Computed values

Compound & Space group & Functional & Modulus of elasticity in shear [GPa] & Elastic modulus (E) [GPa] \\
\hline
BaTe$_{2}$O$_{6}$ & Cmcm & DFT-r2SCAN & 38 & 100 \\
Pd2Se & Pnma & DFT-r2SCAN & 16 & 46 \\
Ba$_{2}$TiS$_{4}$ & Pnma & r2SCAN+rVV10 & 17 & 44 \\
Mn3RhAs4 & P2/m & DFT-r2SCAN & 44 & 113 \\